Calculated properties

According to r2SCAN, Ag1 Mg8 Pd2 (No. 8) has a V/N of 19 Å³/atom.

According to r2SCAN, SrCu4Sn (F-43m) has a V/N of 17 Å³/atom.